abstraction reaction TaI₅ + GeH₃ → TaI₄ + GeH₃I in the gas phase by PBE0-D3(BJ)//ωB97X-D3(BJ) (remark: the same calculation in ωB97M-V missed its lab check on transition metals' reaction enthalpies; strong spin-orbit coupling is left out) -> ΔHr(T = 298 K) -102.7 kJ mol⁻¹
an extra Nb atom in amorphous Ta50Si20N30, relaxed from the largest voids, mean over sites by r2SCAN (remark: not checked against measurements; a learned potential made the glass; an estimate, as the glass settled further at some sites) -> insertion energy relative to bulk Nb 0.02 eV
polar Pca2₁ ZrO₂ with cation-site Al and anion-site H fractions of 6.25% and 3.12% respectively, no applied stress, random alloy modelled by one Zr₃₀Al₂O₆₂H₂ SQS, single-domain, axis convention: 1 the longest axis, 3 parallel to P on the fluorite-referenced branch by r2SCAN (remark: not checked against measurements) -> elastic tensor component C44 84 GPa, elastic tensor component C55 67 GPa, elastic tensor component C66 106 GPa
W2C [P-31m], interstitial Fe by PBEsol on r2SCAN geometries (remark: not checked against measurements) -> heat of solution of Fe from bulk iron 2.92 eV
Sn_4 on F-terminated TiN(111), F filling every site of the next N layer, most stable cluster geometry obtained, surface reaction not included by r2SCAN+rVV10 (remark: this method missed its lab check; an idealized termination) -> average energy per atom needed to remove all atoms of the cluster from the surface to vacuum as free atoms 2.44 eV, energy required to break up into separate 2- and 2-atom clusters on the surface 3.98 eV
a-InGaZnO (In:Ga:Zn = 2:1:3), O atom (bonded to 1 In, 2 Ga and 1 Zn; 3.51 Å from the defect) at interstitial H (charge +1; as a hydroxyl; nearest metals Zn at 2.3 Å, Ga at 2.5 Å, Ga at 2.6 Å, In at 2.6 Å and In at 2.9 Å) by HSE06 on r2SCAN geometries (remark: such values missed their lab check; a learned potential made the glass) -> ¹⁷O QCC (C_Q) -1.91 MHz
TiB₂ [No. 191], bound F–vacancy pair, with the vacancy on the B site,, F coordinated by 3 Ti and 4 B by r2SCAN+rVV10 on rescaled r2SCAN geometries (remark: not checked against measurements) -> ZPE-uncorrected E_bind(F_i–vacancy) with attraction taken as positive 3.53 eV, zero-point-corrected vacancy binding energy E_bind of interstitial F (ZPE from r2SCAN, positive when binding is favorable) 3.54 eV
a-InGaZnO (In:Ga:Zn = 4:1:1), O atom (neighbours In at 2.13 Å (which has 5 O), In at 2.16 Å (5 O), In at 2.29 Å (6 O), In at 2.49 Å (6 O); 3.67 Å from the defect) at an O vacancy holding one H (charge +1; as H on metal; the missing O was bonded to 3 In; nearest metals In at 2.1 Å, In at 2.2 Å, In at 2.9 Å, In at 3.7 Å and In at 3.7 Å) by r2SCAN ΔSCF (remark: not checked against measurements; a learned potential made the glass; without the cell's charged background, about 0.2 eV higher per unit of positive charge) -> ΔBE(O 1s) relative to the O mean in the defect-free film 0.06 eV
a-InGaZnO (In:Ga:Zn = 1:1:4), O atom (bonded to 2 Ga and 1 Zn; 4.00 Å from the defect) at interstitial H (charge -1; as H on metal; nearest metals Zn at 1.6 Å, Zn at 1.7 Å, Ga at 3.0 Å, Ga at 3.1 Å and Zn at 3.6 Å) by r2SCAN (remark: such values missed their lab check; a learned potential made the glass; usually not the lowest form at this charge) -> ¹⁷O QCC (C_Q) 5.60 MHz, asymmetry parameter of the nuclear quadrupole interaction 0.03
Si₀.₅Ge₀.₅(100)-(2×1):H surface (one H on each dimer atom) with 6.5 O per nm² then adsorbed, removal of one surface atom as SiH2(g), 1.23 nm² surface cell by HSE06//r2SCAN+rVV10 (remark: not checked against measurements; a rebuilt layer, which a real surface needn't reach; an upper bound; one random arrangement of the alloy) -> removal energy of the most easily removed site found, with surface species providing any ligands 4.56 eV
solution-phase hydrolysis, assisted by acetic acid, of the Si-N bond of Si(OH)₃-N(SiH₃)₂ as a cluster model of silicon nitride, with 3 extra explicit water molecules and 1 M etchant, via an associative route by ωB97M-V/SMD//B3LYP-D4 (remark: this method missed its lab check; the change with temperature is unreliable; ωB97M-V's Si-N barriers are far below those from measured etch rates) -> Gibbs free energy barrier at 80 °C (largest rise from the reactants or any preceding minimum) 88.9 kJ mol⁻¹, log10 k (Eyring, per bond, k in s⁻¹, 80 °C, 1 M etchant) -0.3
MgZn₃Se₄ [No. 215], Si_Se, alloy with ordered site occupancies, growth conditions best suited to forming the defect, μ_Si − μ_Si(elemental) = 0 eV, μ_Se − μ_Se(elemental) = -1.7 eV by r2SCAN with HSE06 band edges (remark: not checked against measurements) -> formation energy at the VBM for charge state +3 1.09 eV, formation energy at the VBM for charge state +2 1.33 eV, formation energy at the VBM for charge state +1 2.03 eV, formation energy at the VBM for charge state 0 2.81 eV, formation energy at the VBM for charge state -1 4.17 eV, formation energy at the VBM for charge state -2 6.71 eV
bare Ru(0001), band of the skeletal bend at C bonded to two C and three Ru (mixed with the Ru-C stretch of CH bonded to two C and Ru; bend of CH bonded to two C and Ru; one mode per cell) at the reacting site after the step C5H5* → C5H4* + H* (earlier: Cp is adsorbed alone), 1.0 nm² cell by PBEsol (remark: not checked against measurements; the product may have lower forms) -> surface-normal component of the infrared intensity per cell 3.3 km/mol
gas-phase abstraction Pt(MeCp)(CH3)3 + Br → Pt(cyclo[C(CH2)CHCHCHCH])(CH3)3 + HBr by PW6B95-D3(BJ)//ωB97X-D3(BJ) (remark: the same calculation in ωB97M-V missed its lab check on activation energies; the saddle lies below the separated products) -> Δ‡H at 298 K (doublet PES, referenced to separated reactants) -2.6 kJ mol⁻¹
rutile SnO₂ [No. 136], As_O, q = +5, As relaxed off-site to a vacancy–interstitial-like geometry, no electron–phonon scattering, defect density 1e20 cm⁻³ by r2SCAN + T-matrix and Boltzmann transport (remark: this method missed its lab check on dopants that give free carriers; its structure depends on the supercell's size) -> mean phonon-defect scattering rate at 1.5 THz (mass perturbation only) 0.22 ns⁻¹, mean phonon-defect scattering rate at 2 THz (mass perturbation only) 0.83 ns⁻¹, mean phonon-defect scattering rate at 3 THz (mass perturbation only) 19 ns⁻¹, mean phonon-defect scattering rate at 4 THz (mass perturbation only) 15 ns⁻¹, mean phonon-defect scattering rate at 6 THz (mass perturbation only) 24 ns⁻¹, mean phonon-defect scattering rate at 8 THz (mass perturbation only) 27 ns⁻¹
Ni₂Si [No. 62], Co₂Si-type, b < a < c, uniaxial tension along [001], all other stress components relaxed by r2SCAN -> lateral strain ε_lat parallel to [100] at 15% axial extension -4.0 %, lateral strain ε_lat parallel to [100] at 17.5% axial extension -4.1 %, lateral strain ε_lat parallel to [100] at 18.3% axial extension -4.2 %, lateral strain ε_lat parallel to [100] at 18.8% axial extension -4.0 %, lateral strain ε_lat parallel to [100] at 19.1% axial extension -3.8 %